First-principles data

freestanding (101)-oriented nonpolar Pbcn Hf0.5Zr0.5O2 thin film with a thickness of 3 cation layers, bare slab with cations ordered in alternating Hf and Zr planes, Miller indices for a 4.9 × 5.7 × 5.2 Å cell by one-shot HSE06 on r2SCAN+rVV10 orbitals and geometries (remark: not checked against measurements; the film left that phase as it relaxed, and what it became depends on the search) -> slab energy in excess of the bulk crystal divided by the total area of both surfaces 1.197 J m⁻², excess energy over the monoclinic bulk crystal (space group P21/c) 1101.3 meV per cation
freestanding (111)-oriented film of R3-phase HfO2 (4 cation layers thick), indexed with a = 5.1 Å, b = 5.1 Å, c = 5.1 Å, no adsorbates, positive and negative faces defined by the polarization of the unrelaxed slab by one-shot HSE06 on r2SCAN+rVV10 orbitals and geometries (remark: not checked against measurements; the film left that phase as it relaxed, and what it became depends on the search) -> slab energy in excess of the bulk crystal divided by the total area of both surfaces 0.927 J m⁻², excess energy over the monoclinic bulk crystal (space group P21/c) 529.7 meV per cation
Pca2_1 ZrO2 (111) slab in vacuum (5 cation layers), c as the polar axis, biaxial strain of +3%, no adsorbates by one-shot HSE06 on r2SCAN+rVV10 orbitals and geometries (remark: not checked against measurements; includes the effect of the field from its faces' net charge) -> (E_slab − N·E_bulk)/(2A), with E_bulk at the same strain as the slab 1.271 J m⁻², total energy referenced to the zero-strain bulk monoclinic phase (space group P21/c) 507.2 meV per cation